Relaxed structures from a DFT study of a Si vacancy near the interface of Si2N2O on Si(001)

They can include metastable forms and reference structures, such as a clean host or a free molecule. Learned potentials proposed many of the starting structures, and made any amorphous part.

A periodic cell (H8N50O25Si160, charge -3, net moment 1 μB), relaxed in r2SCAN:
243
Lattice="11.5491 0 0 0 11.5491 0 -0.0578 0.2343 28.0609" pbc="T T T"
O 7.351 7.481 0.098
N 11.325 0.225 0.162
N 3.497 3.321 0.336
Si 9.491 3.91 0.734
Si 6.547 11.486 0.689
Si 1.379 0.326 0.9
Si 5.092 3.683 0.938
Si 5.89 7.627 0.878
Si 1.364 7.761 0.912
Si 9.699 0.098 0.991
Si 10.485 7.805 1.005
Si 2.083 4.016 1.14
Si 1.9 9.806 2.042
Si 5.816 1.804 2.116
Si 9.635 5.868 2.086
Si 5.958 9.648 2.1
Si 5.6 5.7 2.188
Si 9.533 2.067 2.256
Si 9.756 9.677 2.26
Si 1.677 2.085 2.414
Si 1.927 5.978 2.367
Si 7.653 5.828 3.448
Si 3.903 9.764 3.38
Si 3.812 1.936 3.495
Si 7.63 2.002 3.597
Si 11.482 5.794 3.61
Si 7.784 9.632 3.575
Si 0.096 9.756 3.626
Si 11.368 2.049 3.747
Si 3.836 5.937 3.694
Si 7.703 0.045 4.923
Si 3.836 0.056 4.894
Si 3.839 3.895 4.89
Si 7.682 3.957 4.912
Si 7.689 7.72 4.929
Si -0.005 7.78 4.942
Si 3.877 7.909 4.927
Si 11.521 0.087 5.027
Si 11.485 3.96 5.06
Si 1.937 0.088 6.313
Si 5.763 0.08 6.273
Si 1.935 3.919 6.295
Si 5.753 3.96 6.272
Si 1.939 7.807 6.292
Si 5.777 7.824 6.318
Si 9.612 7.779 6.315
Si 9.586 0.065 6.352
Si 9.555 3.961 6.362
Si 5.77 2.029 7.628
Si 1.949 5.855 7.637
Si 1.936 2.015 7.671
Si 9.596 2.014 7.689
Si 5.747 5.87 7.659
Si 9.605 5.879 7.71
Si 1.919 9.72 7.678
Si 5.768 9.745 7.684
Si 9.59 9.699 7.709
Si 0 2.019 9.024
Si 3.86 2.046 9.02
Si 7.668 2.026 9.037
Si 0.027 5.855 9.015
Si 3.834 5.855 9.046
Si 7.665 5.869 9.047
Si -0.001 9.719 9.048
Si 3.844 9.747 9.054
Si 7.668 9.747 9.077
Si 0.021 0.113 10.406
Si 7.661 0.139 10.442
Si 3.853 0.154 10.408
Si 0.008 3.938 10.404
Si 3.828 3.935 10.438
Si 7.667 3.935 10.425
Si 0.057 7.774 10.384
Si 3.842 7.793 10.379
Si 7.651 7.797 10.394
Si 9.632 0.122 11.742
Si 9.635 7.756 11.655
Si 1.944 0.203 11.788
Si 5.738 0.156 11.827
Si 1.894 3.938 11.823
Si 5.748 3.896 11.812
Si 9.623 3.907 11.766
Si 5.733 7.783 11.765
Si 1.97 7.872 11.794
Si 9.669 9.676 12.973
Si 5.748 5.84 13.128
Si 1.95 5.916 13.119
Si 9.59 5.871 13.061
Si 5.666 9.72 13.086
Si 2.097 9.849 13.132
Si 9.655 1.997 13.192
Si 5.652 2.047 13.299
Si 1.96 2.065 13.288
Si 7.697 9.561 14.213
Si 0.069 9.845 14.278
Si 11.512 6.001 14.388
Si 7.709 1.928 14.519
Si 7.691 5.782 14.469
Si 3.858 5.859 14.537
Si -0.009 2.052 14.672
Si 3.935 10.037 14.713
Si 3.77 1.839 14.808
Si 7.591 11.364 15.624
Si 7.594 7.751 15.731
Si 3.799 7.879 15.707
Si -0.002 8.006 15.662
Si 0.012 4.188 15.844
Si 7.815 3.881 15.891
Si 11.405 11.503 15.924
Si 3.799 3.99 16.012
Si 5.651 10.651 16.738
Si 9.567 8.22 16.89
Si 1.88 7.846 17.068
Si 5.652 8.165 17.078
Si 9.329 11.112 17.142
Si 5.867 3.657 17.188
Si 1.788 11.053 17.224
Si 9.739 4.412 17.303
Si 1.835 4.624 17.298
O 9.307 1.004 17.989
N 1.701 6.282 18.026
N 1.867 9.411 17.995
N 9.119 9.581 18.057
N 6.069 2.16 18.222
H 10.08 3.36 18.287
Si 9.775 6.571 18.436
O 1.515 3.49 18.482
O 5.333 7.241 18.459
Si 6.119 0.428 18.601
N 1.943 0.627 18.57
N 6.296 4.655 18.619
N 8.268 7.136 19.084
Si 1.733 2.175 19.386
Si 5.508 5.942 19.418
Si 8.828 1.426 19.459
Si 6.621 3.211 19.469
Si 8.303 8.833 19.458
N 11.025 7.029 19.638
N 4.855 11.167 19.58
Si 3.32 0.306 19.67
Si 1.119 6.533 19.661
Si 1.649 9.43 19.688
N 7.472 0.444 19.828
N 8.224 2.984 19.946
H 7.928 6.653 19.909
N 3.365 2.012 19.962
N 4.111 5.107 20.008
O 6.824 9.35 19.956
O 0.08 9.646 20.067
N 2.106 7.887 20.346
O 10.097 1.141 20.438
Si 4.11 3.378 20.649
N 2.521 10.611 20.601
Si 10.845 8.374 20.717
Si 5.504 9.988 20.724
O 5.701 3.072 20.826
N 1.334 5.294 20.779
O 6.274 6.435 20.841
N 0.794 2.465 20.917
N 9.227 8.76 20.94
Si 2.993 5.442 21.241
N 4.726 8.565 21.434
Si 7.474 0.312 21.544
Si 10.832 2.046 21.565
Si 8.412 3.24 21.651
O 10.025 3.472 21.77
Si 1.328 3.876 21.764
Si 3.074 8.101 21.802
N 3.045 3.843 21.868
N 6.013 11.111 21.975
H 7.679 4.413 22.106
Si 5.909 7.428 22.098
O -0.027 8.158 22.188
Si 2.417 10.755 22.27
N 8.691 10.957 22.319
N 8.015 1.747 22.463
N 3.049 6.553 22.519
Si 8.677 9.274 22.468
N 7.17 8.445 22.753
O 1.065 11.397 22.836
O 3.601 11.692 22.759
N 2.581 9.233 22.98
Si 5.134 0.297 23.213
N 10.736 1.4 23.193
Si 9.114 0.699 23.382
N 5.157 2.011 23.375
H 6.03 2.519 23.38
N 0.793 4.242 23.427
N 5.376 6.368 23.469
H 6.793 8.774 23.643
Si 11.094 8.06 23.745
Si 0.794 1.064 23.873
O 7.941 6.035 23.87
N 10.524 6.486 23.944
N 9.733 9.119 23.907
N 2.184 2.101 23.951
Si 3.769 5.951 23.989
Si 3.86 2.58 24.29
N 3.484 4.29 24.436
Si 11.313 5.087 24.421
Si 6.519 5.953 24.615
Si 2.195 9.341 24.635
Si 1.876 3.654 24.659
Si 9.204 5.926 24.829
N 0.875 8.202 24.847
N 5.42 11.339 24.815
H 1.783 10.677 24.945
N 8.516 11.559 24.892
N 9.869 4.339 25.018
H 5.241 10.392 25.12
O 6.533 4.456 25.235
Si 9.202 10.029 25.269
O 0.55 0.694 25.437
N 3.208 6.765 25.41
O 3.46 9.277 25.726
O 6.433 7.102 25.774
N 0.666 5.521 25.871
Si 1.51 6.97 25.878
N 4.114 2.049 25.958
Si 5.416 0.959 26.07
N 6.858 1.945 26.133
O 8.071 9.181 26.093
O 8.912 6.676 26.243
N 9.789 1.731 26.314
N 1.617 3.222 26.327
O 10.404 10.481 26.278
Si 8.254 0.971 26.361
Si 10.971 0.469 26.542
Si 9.755 3.424 26.451
Si 6.869 3.608 26.606
Si 7.697 7.699 26.605
Si 3.552 7.929 26.651
Si 2.932 2.42 27.138
Si 0.793 4.407 27.261
N 8.364 3.875 27.363
N 1.991 7.664 27.39
O 5.454 11.653 27.463
O 5.773 4.21 27.586
N 10.78 3.976 27.695
O 4.72 8.016 27.728
H 10.01 8.191 27.657
O 2.395 1 27.779
N 8.145 0.283 27.994

A periodic cell (H8N50O25Si160, charge +1, net moment 1 μB), relaxed in r2SCAN:
243
Lattice="11.5491 0 0 0 11.5491 0 -0.0578 0.2343 28.0609" pbc="T T T"
O 7.353 7.461 0.103
N 11.325 0.234 0.178
N 3.499 3.34 0.358
Si 9.491 3.921 0.715
Si 6.537 11.488 0.684
Si 1.379 0.338 0.906
Si 5.098 3.706 0.924
Si 5.888 7.633 0.862
Si 1.358 7.772 0.9
Si 9.701 0.108 0.999
Si 10.47 7.818 0.992
Si 2.071 4.032 1.137
Si 1.895 9.813 2.038
Si 5.812 1.822 2.112
Si 9.614 5.882 2.079
Si 5.96 9.648 2.099
Si 5.576 5.719 2.189
Si 9.524 2.08 2.255
Si 9.753 9.683 2.258
Si 1.663 2.102 2.418
Si 1.911 5.99 2.364
Si 7.636 5.833 3.449
Si 3.895 9.771 3.374
Si 3.801 1.938 3.488
Si 7.622 2.014 3.598
Si 11.463 5.795 3.602
Si 7.781 9.636 3.573
Si 0.089 9.765 3.618
Si 3.816 5.947 3.689
Si 11.352 2.07 3.753
Si 3.822 0.062 4.88
Si 7.692 0.054 4.913
Si 3.822 3.904 4.873
Si 7.664 3.964 4.908
Si 7.673 7.725 4.915
Si 11.525 7.788 4.92
Si 3.858 7.917 4.913
Si 11.503 0.096 5.013
Si 11.461 3.977 5.066
Si 1.92 0.093 6.29
Si 5.747 0.086 6.254
Si 9.57 0.075 6.34
Si 1.92 3.925 6.28
Si 5.731 3.967 6.255
Si 1.918 7.814 6.271
Si 5.758 7.831 6.299
Si 9.594 7.785 6.298
Si 9.527 3.976 6.364
Si 1.914 2.017 7.646
Si 5.747 2.036 7.607
Si 1.933 5.864 7.617
Si 5.721 5.877 7.642
Si 9.569 2.022 7.679
Si 9.57 5.899 7.712
Si 1.893 9.727 7.657
Si 9.564 9.706 7.693
Si 5.749 9.753 7.665
Si 3.833 2.05 8.992
Si 7.635 2.035 9.019
Si 11.529 2.025 8.997
Si 0.007 5.857 8.988
Si 3.814 5.87 9.025
Si 7.62 5.899 9.048
Si 11.524 9.723 9.021
Si 3.82 9.751 9.027
Si 7.64 9.757 9.06
Si 0.021 7.773 10.347
Si -0.021 0.118 10.369
Si 7.626 0.146 10.421
Si 3.823 0.161 10.376
Si -0.007 3.94 10.374
Si 3.801 3.942 10.399
Si 7.654 3.947 10.394
Si 3.818 7.806 10.36
Si 7.59 7.831 10.406
Si 9.6 7.742 11.612
Si 9.595 0.122 11.712
Si 1.904 0.192 11.738
Si 9.613 3.903 11.73
Si 1.933 7.842 11.749
Si 5.697 0.162 11.808
Si 5.722 3.945 11.753
Si 1.881 3.971 11.797
Si 5.663 7.848 11.805
Si 9.581 9.661 12.915
Si 9.589 5.861 13.018
Si 1.939 5.93 13.134
Si 5.719 5.86 13.096
Si 1.962 9.82 13.057
Si 9.645 1.994 13.159
Si 1.88 2.062 13.217
Si 5.7 2.085 13.219
Si 5.534 9.805 13.176
Si 7.626 9.525 14.178
Si 11.511 9.828 14.235
Si 7.68 5.712 14.385
Si 11.484 6.01 14.375
Si 7.708 1.988 14.495
Si 3.87 5.899 14.542
Si 3.773 2.154 14.605
Si -0.031 2.091 14.657
Si 3.637 10.034 14.711
Si 7.751 11.392 15.496
Si 7.569 7.65 15.636
Si 3.796 7.931 15.747
Si -0.029 8.022 15.653
Si 0.008 4.212 15.84
Si 7.825 3.893 15.902
Si 11.488 11.517 15.858
Si 3.829 4.053 16.084
Si 9.476 8.194 16.82
Si 1.863 7.827 17.074
Si 5.721 8.055 17.087
Si 9.437 11.224 17.078
Si 5.912 3.603 17.222
Si 1.791 11.004 17.206
Si 9.745 4.451 17.303
Si 1.815 4.63 17.312
Si 6.857 10.23 17.298
N 8.695 9.665 17.918
O 9.317 1.027 18.009
N 1.685 6.283 18.028
N 1.897 9.417 17.97
N 6.14 2.081 18.225
H 10.063 3.42 18.312
Si 9.772 6.615 18.448
O 5.347 7.134 18.418
N 2.04 0.618 18.468
O 1.511 3.467 18.456
N 6.325 4.592 18.641
Si 6.273 0.4 18.745
N 8.253 7.136 19.101
Si 1.761 2.168 19.373
Si 5.525 5.877 19.443
Si 8.891 1.423 19.52
Si 6.663 3.156 19.5
Si 8.25 8.802 19.538
N 4.9 11.146 19.513
Si 3.367 0.303 19.638
N 11.021 7.039 19.637
Si 1.117 6.53 19.682
Si 1.664 9.438 19.681
N 7.554 0.442 19.931
N 3.393 2.001 19.929
H 7.919 6.624 19.915
N 8.268 2.971 19.977
N 4.125 5.065 20.008
O 6.789 9.331 19.988
O 0.073 9.645 19.986
N 2.099 7.895 20.336
O 10.166 1.101 20.454
N 2.533 10.634 20.566
Si 4.13 3.348 20.668
Si 10.858 8.395 20.718
O 5.719 3.018 20.829
N 1.35 5.275 20.766
O 6.278 6.43 20.836
Si 5.484 9.991 20.767
N 0.828 2.438 20.897
N 9.239 8.807 20.933
Si 3.009 5.418 21.246
N 4.72 8.556 21.432
Si 7.496 0.325 21.637
Si 10.877 2.019 21.592
Si 8.459 3.242 21.693
O 10.076 3.451 21.766
Si 1.341 3.854 21.768
Si 3.07 8.094 21.809
N 3.056 3.82 21.867
N 6.006 11.133 21.978
H 7.727 4.428 22.114
Si 5.909 7.418 22.109
O -0.025 8.201 22.181
Si 2.421 10.772 22.254
N 8.709 10.963 22.374
N 8.05 1.761 22.517
N 3.053 6.543 22.509
Si 8.687 9.284 22.502
N 7.177 8.445 22.739
O 3.608 11.723 22.698
O 1.073 11.417 22.814
N 2.583 9.248 22.96
Si 5.119 0.318 23.226
N 10.764 1.4 23.224
Si 9.148 0.707 23.44
N 5.162 2.029 23.385
N 0.8 4.224 23.413
H 6.048 2.512 23.463
N 5.38 6.368 23.466
Si 11.099 8.059 23.748
H 6.836 8.709 23.666
Si 0.823 1.057 23.901
O 7.943 6.04 23.863
N 10.531 6.481 23.914
N 9.734 9.108 23.926
N 2.201 2.101 23.967
Si 3.774 5.954 23.997
Si 3.87 2.594 24.315
N 3.484 4.299 24.436
Si 11.315 5.079 24.399
Si 6.525 5.945 24.616
Si 2.197 9.35 24.626
Si 1.878 3.66 24.67
Si 9.212 5.929 24.816
N 0.884 8.205 24.833
N 5.396 11.347 24.816
H 1.791 10.692 24.916
N 8.522 11.555 24.925
N 9.872 4.338 25.003
H 5.236 10.395 25.12
O 6.537 4.444 25.22
Si 9.206 10.023 25.299
N 3.213 6.779 25.404
O 0.568 0.683 25.459
O 3.454 9.29 25.719
N 0.684 5.511 25.841
O 6.439 7.093 25.774
Si 1.515 6.97 25.867
N 4.127 2.068 25.98
Si 5.414 0.961 26.08
N 6.858 1.942 26.147
O 8.069 9.176 26.109
O 8.926 6.677 26.232
N 9.795 1.732 26.323
N 1.625 3.223 26.338
O 10.414 10.476 26.298
Si 8.256 0.977 26.385
Si 9.76 3.428 26.442
Si 10.977 0.468 26.555
Si 6.869 3.61 26.602
Si 7.702 7.687 26.608
Si 3.549 7.944 26.646
Si 2.939 2.43 27.155
Si 0.795 4.416 27.251
N 8.366 3.88 27.357
N 1.985 7.666 27.383
O 5.448 11.643 27.465
O 5.781 4.236 27.58
H 10.003 8.195 27.643
N 10.782 3.995 27.688
O 4.717 8.033 27.722
O 2.409 1.012 27.804
N 8.14 0.292 28.018

A periodic cell (H8N50O25Si160, charge +2), relaxed in r2SCAN:
243
Lattice="11.5491 0 0 0 11.5491 0 -0.0578 0.2343 28.0609" pbc="T T T"
O 7.356 7.458 0.109
N 11.325 0.231 0.183
N 3.5 3.334 0.363
Si 9.489 3.917 0.72
Si 6.538 11.483 0.686
Si 1.381 0.332 0.906
Si 5.101 3.704 0.922
Si 5.892 7.629 0.868
Si 1.362 7.77 0.907
Si 9.701 0.103 1.001
Si 10.475 7.814 0.988
Si 2.076 4.027 1.144
Si 1.9 9.809 2.039
Si 5.816 1.818 2.107
Si 9.619 5.879 2.075
Si 5.965 9.643 2.101
Si 5.581 5.713 2.187
Si 9.526 2.074 2.254
Si 9.757 9.677 2.255
Si 1.669 2.094 2.417
Si 1.92 5.988 2.364
Si 7.642 5.827 3.441
Si 3.901 9.765 3.372
Si 3.808 1.931 3.481
Si 7.625 2.006 3.592
Si 11.469 5.788 3.593
Si 7.788 9.629 3.571
Si 0.094 9.757 3.614
Si 11.357 2.06 3.746
Si 3.824 5.941 3.687
Si 7.7 0.047 4.906
Si 3.832 0.057 4.873
Si 3.833 3.896 4.863
Si 7.672 3.957 4.895
Si 7.682 7.715 4.907
Si 11.534 7.777 4.911
Si 3.868 7.91 4.907
Si 11.511 0.088 5.005
Si 11.474 3.968 5.05
Si 5.757 0.079 6.245
Si 5.741 3.959 6.241
Si 1.929 0.086 6.279
Si 9.579 0.067 6.329
Si 1.93 3.915 6.263
Si 9.54 3.965 6.341
Si 1.927 7.804 6.26
Si 5.769 7.822 6.29
Si 9.605 7.77 6.287
Si 1.924 2.011 7.63
Si 5.762 2.03 7.593
Si 1.943 5.851 7.6
Si 5.736 5.865 7.627
Si 1.902 9.717 7.64
Si 9.583 2.019 7.658
Si 9.588 5.877 7.692
Si 5.763 9.744 7.651
Si 9.578 9.693 7.673
Si -0.01 2.023 8.977
Si 3.846 2.044 8.971
Si 7.654 2.032 8.998
Si 0.023 5.841 8.974
Si 3.825 5.855 9.002
Si 7.642 5.873 9.024
Si -0.015 9.712 9.001
Si 3.832 9.741 9.004
Si 7.659 9.743 9.038
Si -0.018 0.113 10.337
Si 3.839 0.153 10.347
Si 0.033 7.762 10.325
Si 3.833 7.791 10.331
Si 7.662 0.14 10.383
Si 0.004 3.928 10.367
Si 3.812 3.932 10.385
Si 7.665 3.931 10.391
Si 7.63 7.804 10.365
Si 9.624 7.734 11.602
Si 5.735 0.148 11.746
Si 9.616 0.118 11.699
Si 1.907 0.193 11.689
Si 5.722 3.93 11.75
Si 9.624 3.899 11.725
Si 1.949 7.826 11.717
Si 5.705 7.787 11.734
Si 1.898 3.976 11.785
Si 9.623 9.658 12.902
Si 9.596 5.858 13.012
Si 1.983 9.824 13
Si 5.64 9.751 13.047
Si 9.652 1.989 13.15
Si 5.726 5.845 13.098
Si 1.943 5.934 13.129
Si 1.879 2.043 13.194
Si 5.73 2.041 13.198
Si 7.672 9.514 14.164
Si 0.008 9.816 14.224
Si 7.689 5.708 14.385
Si 11.489 6.014 14.372
Si 7.722 1.982 14.498
Si 3.866 5.907 14.538
Si 3.779 10.005 14.49
Si -0.024 2.12 14.648
Si 3.786 2.096 14.553
Si 7.73 11.382 15.49
Si 7.572 7.65 15.629
Si 11.511 8.025 15.654
Si 0.008 4.228 15.849
Si 3.8 7.993 15.763
Si 11.443 11.536 15.814
Si 7.826 3.892 15.903
Si 3.823 4.011 16.092
Si 9.468 8.2 16.826
Si 1.839 7.862 17.08
Si 5.732 8.065 17.091
Si 9.403 11.226 17.086
Si 5.914 3.598 17.225
Si 9.741 4.456 17.31
Si 1.808 4.644 17.327
Si 6.845 10.239 17.311
Si 1.479 11.048 17.42
N 8.69 9.671 17.923
O 9.316 1.027 18.018
N 1.688 6.308 18.028
N 1.83 9.458 18.005
N 6.136 2.086 18.226
H 10.063 3.423 18.315
O 5.34 7.136 18.407
O 1.488 3.497 18.479
Si 9.77 6.623 18.456
N 1.906 0.649 18.581
N 6.316 4.597 18.637
Si 6.256 0.41 18.757
N 8.248 7.144 19.098
Si 1.718 2.219 19.435
Si 5.52 5.885 19.443
Si 8.884 1.432 19.53
Si 6.657 3.164 19.503
N 4.87 11.167 19.518
N 11.02 7.053 19.638
Si 8.238 8.806 19.552
Si 3.334 0.322 19.678
Si 1.116 6.541 19.693
Si 1.654 9.436 19.739
N 7.545 0.449 19.934
N 3.37 2.024 19.921
H 7.909 6.627 19.908
N 8.259 2.98 19.982
N 4.119 5.076 20.008
O 6.772 9.344 19.978
O 0.064 9.653 20.029
N 2.104 7.898 20.35
O 10.166 1.125 20.459
N 2.533 10.631 20.599
Si 4.123 3.363 20.671
Si 10.842 8.393 20.74
O 5.708 3.02 20.826
N 1.347 5.29 20.777
O 6.275 6.441 20.831
Si 5.469 9.997 20.773
N 0.808 2.472 20.937
N 9.223 8.803 20.945
Si 3.009 5.431 21.253
N 4.716 8.559 21.438
Si 7.489 0.328 21.643
Si 10.854 2.042 21.619
Si 8.436 3.25 21.705
O 10.05 3.471 21.788
Si 1.336 3.881 21.802
Si 3.073 8.099 21.834
N 3.053 3.831 21.872
N 5.995 11.14 21.978
H 7.689 4.429 22.118
Si 5.907 7.42 22.117
O -0.031 8.191 22.194
Si 2.418 10.777 22.288
N 8.704 10.967 22.377
N 8.04 1.763 22.521
N 3.051 6.548 22.521
Si 8.678 9.288 22.518
O 3.603 0.189 22.706
N 7.167 8.454 22.746
O 1.065 11.424 22.828
N 2.584 9.251 22.982
Si 5.117 0.327 23.233
N 10.753 1.409 23.238
N 5.158 2.037 23.387
N 0.799 4.243 23.434
Si 9.138 0.709 23.451
H 6.043 2.518 23.487
N 5.38 6.366 23.467
H 6.819 8.72 23.67
Si 11.095 8.062 23.767
Si 0.815 1.068 23.913
O 7.942 6.044 23.863
N 10.527 6.486 23.933
N 9.73 9.113 23.933
N 2.193 2.113 23.971
Si 3.775 5.956 24.01
Si 3.866 2.596 24.323
N 3.483 4.303 24.445
Si 11.312 5.089 24.423
Si 6.525 5.945 24.619
Si 1.877 3.669 24.688
Si 2.194 9.354 24.65
Si 9.205 5.928 24.824
N 0.881 8.21 24.849
N 5.397 11.349 24.818
H 1.79 10.699 24.93
N 8.514 11.555 24.931
N 9.87 4.338 25.012
H 5.249 10.394 25.118
O 6.542 4.442 25.22
Si 9.201 10.024 25.309
N 3.213 6.785 25.41
O 0.567 0.688 25.468
O 3.453 9.296 25.736
O 6.433 7.093 25.776
N 0.685 5.514 25.859
Si 1.517 6.973 25.88
N 4.123 2.064 25.982
Si 5.412 0.959 26.087
O 8.064 9.175 26.113
N 6.855 1.942 26.152
O 8.916 6.673 26.24
N 9.792 1.731 26.327
N 1.624 3.223 26.348
O 10.412 10.477 26.302
Si 8.253 0.977 26.392
Si 9.758 3.426 26.45
Si 10.975 0.468 26.562
Si 6.868 3.611 26.605
Si 7.696 7.686 26.613
Si 3.553 7.946 26.656
Si 2.938 2.425 27.161
Si 0.793 4.413 27.265
N 8.364 3.876 27.364
N 1.99 7.666 27.392
O 5.447 11.637 27.468
O 5.776 4.24 27.576
H 10.011 8.189 27.638
N 10.781 3.989 27.695
O 4.722 8.033 27.729
O 2.41 1.005 27.803
N 8.14 0.287 28.022

A periodic cell (H8N50O25Si160, charge +3, net moment 1 μB), relaxed in r2SCAN:
243
Lattice="11.5491 0 0 0 11.5491 0 -0.0578 0.2343 28.0609" pbc="T T T"
O 7.353 7.473 0.105
N 11.319 0.23 0.171
N 3.491 3.327 0.358
Si 9.482 3.911 0.708
Si 6.539 11.482 0.659
Si 1.374 0.331 0.889
Si 5.088 3.693 0.918
Si 5.893 7.625 0.863
Si 1.363 7.765 0.902
Si 9.697 0.102 0.978
Si 10.475 7.811 0.988
Si 2.068 4.026 1.131
Si 1.901 9.805 2.044
Si 5.813 1.811 2.124
Si 9.625 5.873 2.082
Si 5.962 9.644 2.106
Si 5.599 5.706 2.197
Si 9.527 2.074 2.257
Si 9.763 9.676 2.256
Si 1.677 2.093 2.42
Si 1.927 5.983 2.368
Si 3.903 9.772 3.373
Si 3.811 1.924 3.491
Si 7.657 5.821 3.452
Si 7.631 2.003 3.599
Si 11.477 5.788 3.597
Si 7.792 9.636 3.567
Si 0.101 9.762 3.616
Si 11.364 2.053 3.745
Si 3.836 5.936 3.687
Si 7.715 0.043 4.921
Si 3.846 0.053 4.891
Si 3.846 3.896 4.878
Si 7.693 3.958 4.918
Si 7.7 7.718 4.915
Si -0.002 7.778 4.919
Si 3.88 7.909 4.913
Si 11.53 0.087 5.018
Si 11.493 3.965 5.056
Si 1.946 0.09 6.296
Si 5.773 0.082 6.258
Si 9.598 0.068 6.34
Si 1.945 3.915 6.277
Si 5.76 3.959 6.256
Si 1.941 7.808 6.269
Si 5.784 7.829 6.295
Si 9.622 7.78 6.3
Si 9.57 3.962 6.361
Si 5.787 2.03 7.609
Si 1.963 5.855 7.613
Si 5.76 5.873 7.638
Si 1.948 2.014 7.65
Si 9.614 2.011 7.678
Si 9.625 5.885 7.708
Si 1.929 9.719 7.657
Si 5.788 9.747 7.665
Si 9.608 9.701 7.694
Si 0.02 2.019 9.003
Si 3.875 2.047 8.986
Si 7.682 2.027 9.013
Si 0.061 5.87 9.01
Si 3.847 5.866 9.016
Si 7.673 5.877 9.03
Si 0.017 9.724 9.027
Si 3.857 9.743 9.022
Si 7.684 9.749 9.053
Si 0.034 0.113 10.381
Si 7.697 0.141 10.409
Si 3.877 0.157 10.363
Si 0.004 3.935 10.371
Si 3.843 3.935 10.394
Si 7.699 3.933 10.392
Si 0.09 7.795 10.376
Si 3.865 7.797 10.354
Si 7.681 7.806 10.369
Si 9.662 7.753 11.628
Si 9.656 0.125 11.723
Si 1.978 0.196 11.744
Si 5.755 7.773 11.732
Si 5.76 0.138 11.771
Si 9.636 3.918 11.753
Si 1.91 3.996 11.761
Si 5.762 3.952 11.756
Si 2.018 7.895 11.794
Si 9.717 9.675 12.932
Si 9.597 5.882 13.04
Si 5.768 9.715 13.044
Si 1.937 5.933 13.106
Si 5.783 5.853 13.12
Si 5.801 2.049 13.21
Si 9.672 2.002 13.163
Si 1.862 2.069 13.21
Si 2.129 9.892 13.154
Si 7.773 9.533 14.195
Si 0.091 9.822 14.272
Si 3.813 2.452 14.422
Si 11.504 6.011 14.375
Si 7.769 1.951 14.547
Si 7.714 5.777 14.465
Si 3.859 5.87 14.474
Si -0.028 2.106 14.688
Si 4.058 9.888 14.669
Si 7.618 11.353 15.57
Si 7.623 7.738 15.726
Si -0.028 8 15.663
Si 3.788 7.83 15.778
Si 11.324 11.519 15.845
Si 7.839 3.898 15.907
Si -0.019 4.226 15.85
Si 3.814 4.094 16.125
Si 5.724 10.594 16.716
Si 9.562 8.2 16.922
Si 1.817 7.844 17.087
Si 5.672 8.097 17.085
Si 5.908 3.666 17.211
Si 9.277 11.092 17.186
Si 9.732 4.409 17.346
Si 1.758 4.658 17.334
Si 1.331 11.026 17.492
O 9.299 0.992 17.98
N 1.66 6.301 18.039
N 1.793 9.444 18.011
N 9.093 9.569 18.059
N 6.053 2.161 18.198
H 10.103 3.322 18.275
O 1.475 3.491 18.465
Si 9.767 6.561 18.482
O 5.334 7.214 18.453
Si 6.073 0.458 18.636
N 1.832 0.633 18.604
N 6.295 4.651 18.626
N 8.246 7.129 19.076
Si 1.677 2.214 19.431
Si 8.817 1.425 19.463
Si 6.613 3.2 19.481
Si 5.5 5.927 19.451
Si 8.276 8.817 19.489
N 4.807 11.161 19.543
Si 3.277 0.304 19.703
Si 1.096 6.531 19.71
N 11.005 7.022 19.665
N 7.446 0.438 19.793
Si 1.627 9.41 19.756
N 3.33 2.015 19.904
N 8.216 2.979 19.932
H 7.888 6.642 19.895
O 6.784 9.36 19.891
N 4.097 5.09 20.002
O 0.046 9.628 20.049
O 10.093 1.13 20.419
N 2.099 7.877 20.353
Si 4.09 3.361 20.647
N 2.486 10.614 20.613
Si 10.812 8.371 20.749
Si 5.479 9.972 20.723
O 5.675 3.029 20.806
N 1.328 5.274 20.782
O 6.272 6.431 20.844
N 0.768 2.464 20.925
N 9.192 8.748 20.953
Si 2.988 5.423 21.255
N 4.712 8.545 21.414
Si 7.455 0.302 21.539
Si 10.802 2.034 21.577
Si 8.398 3.242 21.654
O 10.009 3.468 21.756
Si 1.31 3.868 21.797
Si 3.074 8.089 21.83
N 3.03 3.816 21.861
N 5.982 11.117 21.941
H 7.649 4.415 22.087
Si 5.896 7.417 22.116
O -0.032 8.183 22.197
Si 2.404 10.758 22.299
N 8.669 10.951 22.309
N 8.002 1.738 22.436
N 3.036 6.538 22.523
Si 8.652 9.272 22.494
N 7.134 8.467 22.749
O 3.588 11.73 22.699
O 1.044 11.391 22.841
N 2.596 9.236 22.993
Si 5.114 0.31 23.199
N 10.716 1.392 23.195
Si 9.096 0.69 23.381
N 5.148 2.02 23.366
H 6.026 2.52 23.426
N 0.777 4.236 23.433
N 5.363 6.364 23.47
H 6.728 8.832 23.613
Si 11.085 8.07 23.762
Si 0.78 1.061 23.882
O 7.929 6.051 23.861
N 10.517 6.494 23.939
N 9.716 9.121 23.916
N 2.168 2.101 23.951
Si 3.761 5.945 24.005
Si 3.849 2.581 24.289
N 3.469 4.287 24.432
Si 11.297 5.092 24.421
Si 6.512 5.954 24.617
Si 1.864 3.653 24.668
Si 2.197 9.35 24.656
Si 9.192 5.936 24.822
N 5.393 11.338 24.794
N 0.869 8.218 24.856
H 1.812 10.701 24.939
N 8.499 11.558 24.89
N 9.854 4.344 25.013
H 5.226 10.387 25.1
O 6.533 4.451 25.224
Si 9.183 10.028 25.282
O 0.543 0.69 25.444
N 3.197 6.767 25.414
O 3.456 9.28 25.747
O 6.415 7.096 25.783
N 0.66 5.521 25.866
Si 1.5 6.974 25.876
N 4.109 2.053 25.959
Si 5.402 0.953 26.056
N 6.845 1.94 26.138
O 8.05 9.187 26.106
O 8.904 6.681 26.24
N 9.778 1.731 26.322
N 1.614 3.221 26.338
O 10.379 10.486 26.298
Si 8.243 0.974 26.352
Si 9.746 3.426 26.441
Si 10.958 0.469 26.539
Si 6.86 3.608 26.594
Si 7.684 7.697 26.601
Si 3.548 7.925 26.655
Si 2.931 2.422 27.136
Si 0.782 4.411 27.25
N 8.354 3.872 27.366
N 1.982 7.658 27.395
O 5.441 11.644 27.454
O 5.769 4.22 27.58
H 10.01 8.185 27.639
N 10.774 3.975 27.694
O 4.703 8.004 27.749
O 2.405 1.007 27.799
N 8.136 0.286 28.007
